formula  method  atomic volume [A^3/atom]
chalcopyrite copper aluminum telluride  r²SCAN+rVV10  27.0